DFT results

A Ga atom (bonded to 5 O; 2.41 Å from the defect) at interstitial H (charge +1; as a hydroxyl; nearest metals Zn at 2.3 Å, Ga at 2.4 Å, Zn at 2.4 Å, In at 2.6 Å and Zn at 2.7 Å) in amorphous InGaZnO4 quenched at 3 K/ps was studied in r2SCAN (remark: not checked against measurements; a learned potential made the glass; without the cell's charged background, about 0.2 eV higher per unit of positive charge; with the core hole its sign may differ), where its initial-state Ga 1s binding-energy shift (relative to its element's mean in the defect-free film) equals -0.25 eV and its initial-state Ga 1s binding-energy shift (relative to the same atom without the defect) equals 0.13 eV.